Simulation summary

According to r2SCAN meta-GGA, tetragonal Sr₂Pd₃CuSn₄ [No. 115] has a density of states at the Fermi level with spin-orbit coupling of 0.44 per eV per atom.